compound, method, remark, through-plane migration barrier across the sheet from the deepest site [eV]
one Ta atom on free-standing monolayer 1H-MoS2 with O in place of both S atoms of one column, HSE06+rVV10 on r²SCAN+rVV10 geometries, not checked against measurements; a lower state that displaces an atom of the sheet isn't counted, 2.73
"one Pd atom on free-standing monolayer 1T-TiS2 with two S vacancies, one in each face and as close as they can be", RPBE on r²SCAN+rVV10 geometries, not checked against measurements; the empty opening is metastable; assumes that the spin changes freely, 0.55
one Ni adatom on free-standing monolayer 1H-MoS₂ with a 21.8° pentagon/heptagon tilt grain boundary (S-S bonded), RPBE on r²SCAN+rVV10 geometries, not checked against measurements; leaving the opening costs more, 1.20
one Zn atom on a substrate-free 1H-WSe₂ single layer with an isolated Se vacancy in the upper atomic plane of Se, RPBE on r²SCAN+rVV10 geometries, not checked against measurements, 4.28
one Ca atom on free-standing monolayer 1H-WSe2 with one W vacancy, RPBE on r²SCAN+rVV10 geometries, not checked against measurements; assumes that the spin changes freely; leaving the opening costs more, 2.26
one Mo atom on free-standing monolayer 1H-MoTe2 with O in place of one Te of the upper face, r²SCAN+rVV10, not checked against measurements, 3.75
one molybdenum atom on an unsupported 1T-phase SnS₂ monolayer with one sulfur vacancy on the upper side, rev-vdW-DF2 on r²SCAN+rVV10 geometries, "not checked against measurements; the highest hop lies on one face, not in the crossing", 3.17
"single Rh adatom on free-standing monolayer h-BN with an H-terminated six-atom ring vacancy (6 rim atoms, one H each)", r²SCAN+rVV10, not checked against measurements; leaving the opening costs more, 0.94
single Ir atom on free-standing monolayer 1H-TaS₂ with a single Ta vacancy, r²SCAN+rVV10 on rev-vdW-DF2 geometries, "not checked against measurements; leaving the opening costs more; noisy, as this method makes the sheet falsely magnetic", 4.72
one Al adatom on free-standing monolayer 1H-MoS₂ with a 21.8° pentagon/heptagon tilt grain boundary (S-S bonded), r²SCAN+rVV10, "not checked against measurements; the highest hop lies on one face, not in the crossing; leaving the opening costs more", 1.74
one Mo atom on free-standing monolayer 1H-MoS₂ with O substituting both S atoms of one column, r²SCAN+rVV10, not checked against measurements; assumes that the spin changes freely, 3.75
one W atom on defect-free freestanding single-layer 1H-WS₂, RPBE on r²SCAN+rVV10 geometries, not checked against measurements; assumes that the spin changes freely; a lower state that displaces an atom of the sheet isn't counted, 2.61
"one iridium atom on an unsupported, defect-free monolayer of InSe", rev-vdW-DF2 on r²SCAN+rVV10 geometries, not checked against measurements, 1.81
single Bi atom on free-standing monolayer 1H-MoTe₂ with a single Mo vacancy, RPBE on r²SCAN+rVV10 geometries, not checked against measurements; leaving the opening costs more, 2.11
single Sb atom on free-standing monolayer 1H-WSe₂ with a single W vacancy, RPBE on r²SCAN+rVV10 geometries, not checked against measurements; assumes that the spin changes freely; leaving the opening costs more, 2.39
one Pt atom on free-standing graphene with a divacancy whose 4 rim atoms are replaced by N and O in turn, rev-vdW-DF2 on r²SCAN+rVV10 geometries, not checked against measurements; leaving the opening costs more, 0.90
"one yttrium atom on an unsupported, defect-free monolayer of GaS", rev-vdW-DF2 on r²SCAN+rVV10 geometries, not checked against measurements; assumes that the spin changes freely; a lower state that displaces an atom of the sheet isn't counted, 1.55
one Sn atom on free-standing monolayer h-BN with a four-atom hole (one B and its three neighbours), r²SCAN+rVV10, not checked against measurements; assumes that the spin changes freely, 1.67
one Sc atom on a free-standing pristine PtSe₂ monolayer with the octahedral 1T structure, r²SCAN+rVV10, not checked against measurements; may not be converged, 1.65
one Pd adatom on free-standing monolayer 1H-MoS₂ with a 21.8° pentagon/heptagon tilt grain boundary (S-S bonded), r²SCAN+rVV10, not checked against measurements; assumes that the spin changes freely; leaving the opening costs more, 1.24
one Co atom on a free-standing pristine PtS₂ monolayer with the octahedral 1T structure, HSE06+rVV10 on r²SCAN+rVV10 geometries, not checked against measurements, 2.60
one W atom on free-standing pristine monolayer InSe, HSE06+rVV10 on r²SCAN+rVV10 geometries, not checked against measurements, 2.63
one W atom on a substrate-free 1H-NbS₂ single layer with an isolated S vacancy in the upper atomic plane of S, RPBE on rev-vdW-DF2 geometries, not checked against measurements; a lower state that displaces an atom of the sheet isn't counted, 1.18
one Hf atom on a free-standing pristine TiS₂ monolayer with the octahedral 1T structure, RPBE on r²SCAN+rVV10 geometries, not checked against measurements; a lower state that displaces an atom of the sheet isn't counted, 1.48